Computed values

formula  symmetry  case  functional  remark  formation energy E_f [eV]
VTa3NbC5  R3m  neutral Ta vacancy (site 2 of 3), 40-atom cell, from the pure elements  r²SCAN+D3(BJ)-ATM+SOC  doubtful: it includes the strain energy of another functional's geometry  4.39
monoclinic ordered Sn0.25Si0.75  Cm, #8  neutral Si on the Sn site (Si_Sn), 40-atom cell, Sn-rich  HSE06  doubtful: it includes the strain energy of another functional's geometry  -0.63
rhombohedral Ni2GaGeO6  R3, #146  neutral missing O atom (v_O) (site 1 of 2), 40-atom cell, from the pure elements  HSE06  doubtful: it includes the strain energy of another functional's geometry  1.59
Hf2Ge  P-62m  neutral Ge vacancy (site 2 of 2), 27-atom cell, Ge-rich  PBEsol  -  4.07
tetragonal HfMoSi4 (hafnium molybdenum silicide)  P4/mmm, #123  neutral missing Si atom (v_Si) (9-fold site), 24-atom cell, from the pure elements  r²SCAN  doubtful: a label or description may not fit the structure that was computed  1.97
tetragonal Ga2Se3 (gallium(III) selenide)  I41md, #109  neutral Se on the Ga site (Se_Ga), 40-atom cell, Ga-rich  PBEsol  -  3.81
monoclinic LaInO3 (lanthanum indate)  P21/m, #11  neutral missing O atom (v_O) (site 1 of 3), 30-atom cell, from the pure elements  MACE-MPA-0 (machine-learned potential)  -  3.78
trigonal ordered Sc0.25In0.375Ga0.375N  P3m1, #156  neutral missing In atom (v_In) (site 1 of 3), 48-atom cell, from the pure elements  PET-OMat-S (machine-learned potential)  -  5.89
monoclinic ordered CaSn0.5Ge0.5Se2  P2/m, #10  neutral missing Ge atom (v_Ge), 32-atom cell, from the pure elements  r²SCAN+rVV10  doubtful: it includes the strain energy of another functional's geometry  0.94
rhombohedral LiAgPb2Cl6 (lithium silver lead chloride)  R3, #146  neutral missing Cl atom (v_Cl) (site 1 of 2), 40-atom cell, from the pure elements  PBEsol  -  3.03
trigonal Ba3MnSn2O9 (barium manganese tin oxide)  P-3m1, #164  neutral Mn on the Sn site (Mn_Sn), 30-atom cell, from the pure elements  r²SCAN+rVV10  -  0.23
monoclinic ordered Hg0.125Zn0.875Se0.125Te0.875  Pm, #6  neutral missing Te atom (v_Te) (site 2 of 7), 32-atom cell, from the pure elements  PBEsol  -  2.94
trigonal KNiAu3C6N6  P312, #149  neutral N on the C site (N_C), 34-atom cell, from the pure elements  r²SCAN  -  0.95
tetragonal K4H3F  I4/mmm, #139  neutral missing K atom (v_K) (next to 2 F and 4 H), 32-atom cell, from the pure elements  SevenNet-l3i5+D3(BJ) (machine-learned potential)  -  2.23
trigonal ordered Cd0.25Zn0.75S0.625Se0.375  P3m1, #156  neutral missing S atom (v_S) (site 5 of 5), 48-atom cell, from the pure elements  PBEsol  -  3.70
rhombohedral Ba2CaBiO6 (barium calcium bismuth oxide)  R-3, #148  neutral missing O atom (v_O), 30-atom cell, from the pure elements  r²SCAN  -  -0.71
orthorhombic ScNbB3 (scandium niobium boride)  Cmcm, #63  neutral B interstitial (B_i), 50-atom cell, from the pure elements  PBEsol  -  2.37
tetragonal LaPdZnGe2 (lanthanum palladium zinc germanide)  I-4m2, #119  neutral missing Ge atom (v_Ge), 25-atom cell, from the pure elements  HSE06  doubtful: it includes the strain energy of another functional's geometry  1.84
WAl3  Pmm2  neutral W vacancy, 32-atom cell, W-rich  PET-MAD-S 1.6 (machine-learned potential)  -  1.44
trigonal Hg2NbF6 (mercury niobium fluoride)  P-31m, #162  neutral missing Hg atom (v_Hg), 27-atom cell, from the pure elements  r²SCAN  doubtful  0.37
trigonal intermetallic Pd2Ni2AgIn5  P3m1, #156  neutral missing In atom (v_In) (site 5 of 5), 30-atom cell, from the pure elements  PBEsol  -  2.46
tetragonal intermetallic Mg4LaGa3  P4/mmm, #123  neutral missing Ga atom (v_Ga) (9-fold site), 32-atom cell, from the pure elements  PET-OMAD-S (machine-learned potential)  -  1.26
WMo3P6As2  Cm  neutral As-on-Mo antisite (site 3 of 3), 36-atom cell, from the pure elements  r²SCAN+SOC  doubtful: it includes the strain energy of another functional's geometry  4.08
monoclinic In2STe2  Cm, #8  neutral S on the Te site (S_Te), 35-atom cell, from the pure elements  PET-OMat-S (machine-learned potential)  -  -0.27